Task: estimate the transition-state theory on rev-vdW-DF2//r²SCAN+rVV10 result for the reaction C4H7O2* + H2O → nPrCOOH + OH* at a full inhibitor layer of butanoic acid (bound by nPrCOOH + OH* → C4H7O2* + H2O; 5.0 per nm²) on amorphous HfO₂ with 6.7 OH/nm² (1.19 nm² cell, gas at 10 Pa) (remark: r2SCAN+rVV10 missed its lab check on layers' densities and losses; an upper limit; one patch of a glass that a learned potential made; the adsorbed product is no minimum; the loss may only thin the layer; the products lie above the transition state; the saddle covers only an earlier part of the step; the saddle may be that of another motion; the top comes before the co-reactant splits; with estimated vibrations).
Answer: log10 of the net rate per site in s⁻¹, ignoring competing reactions (150 °C) -6.0, log10 of the net rate per site in s⁻¹, ignoring competing reactions (250 °C) -3.5, log10 of the net rate per site in s⁻¹, ignoring competing reactions (350 °C) -1.9 and log10 of the net rate per site in s⁻¹, ignoring competing reactions (450 °C) -0.7